Calculations on trigonal Al3PAs2 (P-3m1) with DFT-r2SCAN yield a bulk elastic modulus of 97 GPa.